Y2CdSe4 (Imma)
functional: r2SCAN+rVV10
volume: 26.7 Å³ per atom

VZn₁₁O₁₂ (R3)
functional: r²SCAN
volume: 12.0 Å³ per atom